An ordered monolayer of the amine C8H19N (R-NH2 → RNH2*, R = octyl) on unmodified TiC (100) surface (2-molecule cell, 4.29 molecules/nm²) was studied in r2SCAN+rVV10 on rev-vdW-DF2 geometries (remark: not checked against measurements), where its SAM formation energy per molecule vs the unfunctionalized surface and gas-phase precursor (negative if exothermic) equals -1.49 eV and its bare-surface work function Φ0 equals 4.55 eV.
Within BEEF-vdW on rev-vdW-DF2 geometries, an ordered monolayer of the thiol C11H25NS (R-SH → RS* + ½ H2, R = 11-aminoundecyl) on unmodified NiAl (110) surface (2-molecule cell, 3.46 molecules/nm²) (remark: not checked against measurements) is found to have a SAM formation energy per molecule vs the unfunctionalized surface and gas-phase precursor (negative if exothermic) of -1.55 eV and a bare-surface work function Φ0 of 4.91 eV.
Within optB88-vdW on rev-vdW-DF2 geometries, an ordered monolayer of the carboxylic acid C7H5F9O2 (R-COOH → RCOO* + ½ H2, R = 1H,1H,2H,2H-perfluorohexyl) on adsorbate-free Au(111) surface (1-molecule cell, 2.29 molecules/nm²) (remark: not checked against measurements; without the herringbone reconstruction) is found to have a SAM formation energy per molecule vs the unfunctionalized surface and gas-phase precursor (negative if exothermic) of -0.47 eV.
Within BEEF-vdW on rev-vdW-DF2 geometries, an ordered monolayer of the carboxylic acid C19H38O2 (R-COOH → RCOO* + ½ H2, R = octadecyl) on adsorbate-free Re(0001) surface (1-molecule cell, 3.81 molecules/nm²) (remark: not checked against measurements) is found to have a SAM formation energy per molecule vs the unfunctionalized surface and gas-phase precursor (negative if exothermic) of -2.37 eV and a bare-surface work function Φ0 of 5.24 eV.
Within BEEF-vdW on rev-vdW-DF2 geometries, an ordered monolayer of the amine C18H39N (R-NH2 → RNH2*, R = octadecyl) on unmodified RuAl (110) surface (2-molecule cell, 5.32 molecules/nm²) (remark: not checked against measurements; r2SCAN+rVV10's magnetism here may be an artefact) is found to have a SAM formation energy per molecule vs the unfunctionalized surface and gas-phase precursor (negative if exothermic) of -1.60 eV and a bare-surface work function Φ0 of 4.91 eV.
Within BEEF-vdW on rev-vdW-DF2 geometries, an ordered monolayer of the thiol C6H6S (R-SH → RS* + H*, R = phenyl, H* on a surface anion) on unmodified MgO (100) surface (2-molecule cell, 3.25 molecules/nm²) (remark: not checked against measurements; protons moved, so the layer isn't quite the equation's product) is found to have a SAM formation energy per molecule vs the unfunctionalized surface and gas-phase precursor (negative if exothermic) of -0.54 eV.
An ordered monolayer of the thiol C2H6S (R-SH → RS* + H*, R = ethyl, H* on a surface anion) on bare rutile TiO2(110) (2-molecule cell, 3.49 molecules/nm²) was studied in BEEF-vdW on rev-vdW-DF2 geometries (remark: not checked against measurements; sensitive to the slab's thickness; protons moved, so the layer isn't quite the equation's product), where its SAM formation energy per molecule vs the unfunctionalized surface and gas-phase precursor (negative if exothermic) equals -0.61 eV.
An ordered monolayer of the amine C10H6F17N (R-NH2 → RNH2*, R = 1H,1H,2H,2H-perfluorodecyl) on bare tetragonal SrTiO3(001), TiO2-ended (2-molecule cell, 2.2 molecules/nm²) was studied in rev-vdW-DF2 (remark: not checked against measurements), where its SAM formation energy per molecule vs the unfunctionalized surface and gas-phase precursor (negative if exothermic) equals -1.95 eV and its grafting energy per unit area from the vapour onto the ungrafted surface (negative = favourable) equals -4.3 eV/nm².